Calculated properties

| compound | symmetry | case | method | remark | result | lab value |
|---|---|---|---|---|---|---|
| Ir2P3N | P2_1, no. 4 | - | SevenNet-l3i5 (machine-learned potential) | doubtful: it relaxed to a cell whose proportions differ from the given one's by over 8% | average volume per atom 14.5 Å³/atom | - |
| Ti2PdSi2 | P4/mbm | (100) surface, 6.2 Å film | PBEsol | - | γ_surf 2.28 J m⁻² | - |
| Cs3PtO4 | I4/mmm, no. 139 | (100) facet, 10.1 Å film | r2SCAN | - | γ_surf 0.46 J m⁻² | - |
| ScPt5Zn4 | P4/mmm | - | vdW-DF-C09 | doubtful: it includes the strain energy of another functional's geometry | ΔEf -0.70 eV per atom | - |
| Ba2AgCu | R3m, no. 160 | (11-20) facet, 9.2 Å film | SG4 | doubtful: it includes the strain energy of another functional's geometry | γ_surf 0.54 J m⁻² | - |
| GeS | R3m, no. 160 | - | HSE06 | - | computed largest gap near EF 0.345 eV; computed energy gap between occupied and unoccupied states 0.345 eV | GeS (Pnma): band gap = 1.6 eV |
| NbIrCo | P63/mmc | (11-20) surface, 8.4 Å film | r2SCAN | - | average nearest-neighbor distance 2.458 angstrom; vertical distance between the film's topmost and bottommost nuclei 6.343 angstrom; minimum nearest-neighbour distance 2.352 angstrom | - |
| RuFeSi | Cmcm, no. 63 | cobalt on the iron site (Co_Fe), 25% Co | LDA | - | density of states within about 0.4 eV of the Fermi energy 1.008 states/eV per atom; degree of spin polarisation around EF -19.04 %; total magnetic moment per cell 5.876 μB; largest single-site spin moment (m_max) 1.552 μB | - |